V_O + H + F complex near the a-Al2O3/a-SiO2 interface, distance from interface 1 into the amorphous Al2O3: 0.6 Å / r²SCAN (remark: one site in one model; not checked against measurements) / binding energy (positive if bound) relative to a free H atom and a free F atom (charge 0 before and after) 8.04 eV / binding energy (positive if bound) relative to a free H atom and a free F atom (Fermi level at mid-gap of amorphous Al2O3) 8.04 eV / binding energy (positive if bound) relative to a free H atom and a free F atom (Fermi level at the CBM of amorphous Al2O3) 8.04 eV
V_O + H + F complex near the a-HfO2/a-InGaZnO4 interface, distance from interface 1 into the amorphous HfO2: 0.0 Å / HISS (remark: one site in one model; includes a wider rearrangement of the stack; not checked against measurements) / binding energy (positive if bound) relative to a free H atom and a free F atom (charge 0 before and after) 6.30 eV